Calculated properties

When dissolved Sb in NbN in P-6m2, no. 187 (rich limits set by the pure elements or spontaneous vacancies, ignoring other compounds) is calculated with optB86b-vdW on r2SCAN geometries (remark: the same calculation in r2SCAN missed its lab check; this route is in doubt), the equilibrium E_a for N-vacancy-assisted diffusion from the ground-state site, Nb-rich is 7.38 eV and the Q (V_N mechanism, equilibrium, N-rich, from the most stable site) is 15.39 eV.
When dissolved In in ZrN in Fm-3m, no. 225 (rich limits set by the pure elements or spontaneous vacancies, ignoring other compounds) is calculated with DFT-r2SCAN (remark: this method missed its lab check), the equilibrium E_a for N-vacancy-assisted diffusion from the ground-state site, Zr-rich is 5.26 eV and the Q (V_N mechanism, equilibrium, N-rich, from the most stable site) is 11.91 eV.